We ran HSE06 on the (Al_Si–V_O) defect complex in zircon (ZrSiO4) (lowest-energy structure taken separately for each charge) (remark: not checked against measurements) and found that its lowest principal value of the elastic dipole tensor for q = +1, E_F = E_VBM (positive = expansive) is -2.6 eV, its P_2 (principal elastic dipole components ordered P_1 ≤ P_2 ≤ P_3, positive = expansive), q = +1, E_F = E_VBM is 3.8 eV and its largest principal value of the elastic dipole tensor in charge state +1 with the Fermi level at the VBM (positive for lattice expansion) is 14.1 eV.

We ran HSE06 at r2SCAN's lattice on As on Ga's site next to Si on Ga's site in zinc-blende GaAs in F-43m (charge +1, Cs symmetry, local vibrational mode: the highest of 3, mainly a stretch of As-Si) (remark: the cell may be too small) and found that its harmonic vibrational frequency (64-site supercell, single k-point) is 407 cm^-1.

When the loss of H⁺ from the neutral complex [Ag(C2HO4)(H2O)2] to give [Ag(C2O4)(H2O)2]⁻ in water (ligand, in any protonation state: oxalate) is calculated with DLPNO-CCSD(T)/CBS//B3LYP-D4 plus ωB97M-V/SMD solvation with no outer waters and a literature proton hydration energy (remark: the same calculation in ωB97M-V/SMD missed its lab check; the method's mean absolute error on like measurements is 4.4 log units), the acid dissociation exponent at 25 °C is 5.5.

When an O atom (neighbours Zn at 1.98 Å (which has 4 O), Zn at 2.11 Å (3 O), In at 2.13 Å (6 O), In at 2.16 Å (5 O); 2.82 Å from the defect) at an O vacancy (charge 0; the missing O was bonded to 2 In and 1 Zn; nearest metals Zn at 1.7 Å, In at 1.8 Å, In at 2.3 Å, Ga at 3.2 Å and Ga at 3.2 Å) in amorphous InGaZnO4 quenched at 270 K/ps is calculated with LAK with a full core hole on r2SCAN geometries (remark: such values missed their lab check; a learned potential made the glass), the oxygen K-edge absorption threshold shift ΔE relative to the same atom in the absence of the defect is -0.32 eV and the ΔE_centroid (O K-edge XAS, relative to the same atom without the defect) is -0.01 eV.